Simulation summary

We ran DFT-PBE on TiSi (space group Fm-3m) and found that its DOS near E_F (about ±0.2 eV) is 0.304 states/eV per atom and its mean carrier speed at the Fermi energy is 3.405 10⁵ m/s.

When a (010) slab of orthorhombic Ge2 Pt1 (space group #58) (15.5 Å thick) is calculated with PBEsol+SOC, the DOS near E_F (about ±0.2 eV) is 0.430 states/eV per atom.

When tetragonal ordered Ta0.5Nb0.5C (space group #123) is calculated with DFT-PBE, the DOS near E_F (about ±0.2 eV) is 0.329 states/eV per atom and the mean carrier speed at the Fermi energy is 8.637 10⁵ m/s.

When a (001) slab of monoclinic Co1 Ru1 Si2 (space group #4) (13.7 Å thick) is calculated with DFT-PBE, the DOS near E_F (about ±0.2 eV) is 0.466 states/eV per atom, the spin polarization near E_F is -5.73 % and the maximum atom-resolved spin moment is 0.665 μB.

We ran BLYP on a (10-10) slab of rhombohedral Ag1 Co1 (space group #166) (3.9 Å thick) and found that its DOS near E_F (about ±0.2 eV) is 1.652 states/eV per atom, its spin polarization near E_F is -81.87 % and its maximum atom-resolved spin moment is 1.916 μB.

We ran DFT-PBEsol on the (010) surface of PbSi2Ge3 (space group Imm2) (12.2 Å film) and found that its DOS near E_F (about ±0.2 eV) is 0.209 states/eV per atom.

We ran DFT (LDA) on the (001) surface of TiCr2Si6 (space group C222) (19.0 Å film) (remark: doubtful) and found that its DOS near E_F (about ±0.2 eV) is 0.593 states/eV per atom.

When L12 Fe3Pd is calculated with DFT-r2SCAN, the DOS near E_F (about ±0.2 eV) is 0.972 states/eV per atom, the mean carrier speed at the Fermi energy is 3.132 10⁵ m/s, the spin polarization near E_F is -75.13 % and the maximum atom-resolved spin moment is 3.038 μB.

We ran DFT-PBE on a (11-20) slab of hexagonal Hf1 P1 Sb1 Ti1 (space group #186) (3.7 Å thick) and found that its DOS near E_F (about ±0.2 eV) is 0.683 states/eV per atom.

When a sheet of Hf2SSe2Te (space group Pm) (2 layers) is calculated with DFT (LDA) (remark: doubtful), the DOS near E_F (about ±0.2 eV) is 0.102 states/eV per atom.

When the (111) surface of L12 ZnPt3 (space group Pm-3m) (9.1 Å film) is calculated with DFT (LDA), the DOS near E_F (about ±0.2 eV) is 1.025 states/eV per atom.

When a two-dimensional (2D) nanosheet of monoclinic Mo1 Re1 S4 (space group #8) (1-layer slab) is calculated with optB88-vdW, the DOS near E_F (about ±0.2 eV) is 0.558 states/eV per atom.

When tetragonal Bi1 Hf1 Pd1 (space group #107) is calculated with DFT-PBEsol, the DOS near E_F (about ±0.2 eV) is 0.482 states/eV per atom and the mean carrier speed at the Fermi energy is 5.306 10⁵ m/s.

When a (10-10) slab of trigonal Al1 C1 Nb1 Ti1 (space group #164) (5.3 Å thick) is calculated with DFT-PBE, the DOS near E_F (about ±0.2 eV) is 0.742 states/eV per atom.

When a (100) slab of tetragonal As2 Pd2 Sr1 (space group #129) (4.4 Å thick) is calculated with DFT-PBEsol, the DOS near E_F (about ±0.2 eV) is 0.730 states/eV per atom.

We ran DFT-PBE on a (11-20) slab of hexagonal Pb1 Se2 Ta1 (space group #187) (5.1 Å thick) and found that its DOS near E_F (about ±0.2 eV) is 0.550 states/eV per atom.

We ran WC on a (11-20) slab of hexagonal As1 Bi1 Mn2 (space group #187) (3.8 Å thick) and found that its DOS near E_F (about ±0.2 eV) is 0.632 states/eV per atom, its spin polarization near E_F is -4.15 % and its maximum atom-resolved spin moment is 3.279 μB.

When the (11-20) surface of VNbC2 (space group P-6m2) (7.3 Å film) is calculated with DFT-PBEsol, the DOS near E_F (about ±0.2 eV) is 0.513 states/eV per atom.

We ran PBE+D4 on monoclinic Al2 Ga1 (space group #15) and found that its DOS near E_F (about ±0.2 eV) is 0.382 states/eV per atom.

We ran DFT-PBE on the (001) surface of rutile VO2 (space group P42/mnm) (7.1 Å film) and found that its DOS near E_F (about ±0.2 eV) is 0.452 states/eV per atom, its spin polarization near E_F is 95.28 % and its maximum atom-resolved spin moment is 0.990 μB.

When tetragonal Sb2 Ti1 (space group #140) is calculated with DFT-PBEsol, the DOS near E_F (about ±0.2 eV) is 0.328 states/eV per atom.

When orthorhombic PtSi (space group #62) is calculated with r2SCAN+rVV10, the DOS near E_F (about ±0.2 eV) is 0.229 states/eV per atom.

When a two-dimensional (2D) nanosheet of monoclinic Re1 S2 Te2 W1 (space group #6) (1-layer slab) is calculated with DFT (LDA), the DOS near E_F (about ±0.2 eV) is 0.407 states/eV per atom.

When a (001) slab of monoclinic Co1 Rh1 (space group #12) (3.9 Å thick) is calculated with DFT-r2SCAN, the DOS near E_F (about ±0.2 eV) is 0.961 states/eV per atom, the spin polarization near E_F is -43.34 % and the maximum atom-resolved spin moment is 2.202 μB.

When a (001)-oriented film of Cu1 Ni3 Pt2 (approximately 12 Å in thickness, {101}-oriented with respect to the parent tetragonal axes) is calculated with RPBE (remark: doubtful), the DOS near E_F (about ±0.2 eV) is 1.755 states/eV per atom.

When a (100) slab of tetragonal Nb2 O6 Pb1 Sr1 (space group #121) (11.5 Å thick) is calculated with DFT-r2SCAN, the DOS near E_F (about ±0.2 eV) is 0.302 states/eV per atom.

When rutile CrO2 is calculated with DFT (LDA), the DOS near E_F (about ±0.2 eV) is 0.256 states/eV per atom, the spin polarization near E_F is 99.13 % and the maximum atom-resolved spin moment is 1.947 μB.

When a (001) slab of rock-salt ScS (7.7 Å thick) is calculated with DFT-PBE, the DOS near E_F (about ±0.2 eV) is 0.465 states/eV per atom.

We ran DFT (LDA) on trigonal Mo1 Se3 Y1 (space group #156) and found that its DOS near E_F (about ±0.2 eV) is 0.639 states/eV per atom, its spin polarization near E_F is -3.01 % and its maximum atom-resolved spin moment is 0.809 μB.

We ran DFT-PBEsol on a (001) slab of tetragonal Au2 Pd1 (space group #139) (12.1 Å thick) (remark: doubtful: the k-mesh, or the interpolation on it, may be too coarse) and found that its DOS near E_F (about ±0.2 eV) is 0.424 states/eV per atom.

When the (100) surface of HfZrSi4 (space group Pmma) (7.3 Å film) is calculated with DFT (LDA), the DOS near E_F (about ±0.2 eV) is 0.415 states/eV per atom.

When orthorhombic Al2 Cu1 (space group #71) is calculated with DFT-PBE, the DOS near E_F (about ±0.2 eV) is 0.356 states/eV per atom.